Calculated properties

rev-vdW-DF2 predicts that CH3CH(CH3)NC(CH3)O adsorbed on Cu(111) has a d_min(O–Cu), adsorbate O to surface Cu of 2.11 Å, a d_min(N–Cu), adsorbate N to surface Cu of 2.03 Å, a largest C-C bond length inside the adsorbate of 1.53 Å, an adsorbate C–O bond length of 1.31 Å and a longest intra-adsorbate C-N bond length of 1.47 Å.